DFT results

Crystal & System & Functional & Remark & Adsorption energy before reaction, E(adsorbed) − E(separated) [eV] & ΔE_rxn from the separated reactants to the separated products [eV] & Reaction energy from separated reactants to adsorbed products, before desorption [eV] & Desorption energy of the gas-phase product [eV] \\
\hline
α-cristobalite SiO₂(101) surface with a single-silanol density of 4.9 nm⁻² & reaction O-InMe2* + H2O → O-InMe(OH)* + CH4 (co-reactant's ligand exchange; following O-H* + InMe3 → O-InMe2* + CH4; the grafted In is bonded to one O and one OH of the surface), in-plane supercell area 1.63 nm² & ωB97M-V//r²SCAN+rVV10 with a CCSD(T) cluster correction & not checked against measurements & -0.73 & -0.91 & -1.08 & 0.18 \\
hydrogen-passivated silicon (111) surface & reaction Si2H6(g) + H* → SiH3* + SiH4(g) (exchange with a surface group; the molecule's Si atom gives one of its own H atoms to the leaving group, and takes the surface's) at a surface Si atom, in-plane supercell area 1.15 nm² & ωB97M-V//r²SCAN+rVV10 with a CCSD(T) cluster correction & not checked against measurements & -0.26 & -0.37 & -0.53 & 0.16 \\